Simulation summary

Calculations on the Zn<sub>Ga</sub>-Zn<sub>Ga</sub> complex in gallium nitride (GaN) (charge 0, spin 1, about Cs symmetry, nucleus: Ga with 4 N at 1.92 to 1.97 Å, 3.3 Å from the atom with the most spin) with r2SCAN on HSE06 geometries (remark: probably depends on the cell's size; the isotropic part lacks core polarization; in a test radical the isotropic part was over 25% off the all-electron value) yield an isotropic ⁶⁹Ga hyperfine coupling a of -19.0 MHz and an axial ⁶⁹Ga hyperfine coupling b (A∥ = a + 2b) of 0.83 MHz. With PBEsol on HSE06 geometries, we obtain for the Ca<sub>Ga</sub>-Si<sub>Ga</sub> complex in monoclinic gallium oxide (charge +1, spin 1/2, on the Ga site with 4 O at a mean 1.84 Å and the Ga site with 6 O at a mean 2.00 Å, about C1 symmetry, nucleus: Ga with 6 O at 1.93 to 2.06 Å, 2.06 Å from the atom with the most spin) (remark: the isotropic part lacks core polarization) an isotropic ⁶⁹Ga hyperfine coupling a of -38.4 MHz and an axial ⁶⁹Ga hyperfine coupling b (A∥ = a + 2b) of -0.32 MHz.